| Compound | Symmetry | Case | Theory | Remark | Energy of formation [eV] |
|---|---|---|---|---|---|
| tetragonal AlRb3F6 | No. 87 | neutral Cu in an interstitial position, vs. pure elements, 30 atoms/cell | DFT (PBEsol) | - | 4.57 |
| monoclinic Pd2Co2Ti3As4 | No. 6 | neutral vacancy on the Pd sublattice (10-fold site), vs. pure elements, 33 atoms/cell | PET-OMat-S (machine-learned potential) | - | 0.88 |
| β-CdUO4 | - | neutral O interstitial, vs. pure elements, 24 atoms/cell | MACE-MPA-0 (machine-learned potential) | - | 1.05 |
| tetragonal In5AgS4Se4 | No. 111 | neutral vacancy on the In sublattice (next to 4 S), vs. pure elements, 28 atoms/cell | HSE06 hybrid DFT | doubtful: it includes the strain energy of another functional's geometry | 4.98 |
| Ti2Si2MoC5 | R3m | neutral Ti-on-Si antisite (site 2 of 2), 40-atom cell, from the pure elements | DFT (PBEsol) | - | 0.20 |
| cubic AuPtTi6 | No. 200 | neutral antisite Ti on the Au sublattice, vs. pure elements, 32 atoms/cell | MS0 | doubtful: it includes the strain energy of another functional's geometry | 2.82 |
| hexagonal Ru6ZrP4 | No. 187 | neutral vacancy on the P sublattice (6-fold site), vs. pure elements, 33 atoms/cell | N12 | doubtful: it includes the strain energy of another functional's geometry | 4.83 |
| monoclinic GaInScN3 | No. 8 | neutral antisite Sc on the Ga sublattice (site 1 of 2), vs. pure elements, 36 atoms/cell | PET-OMat-S (machine-learned potential) | - | -2.69 |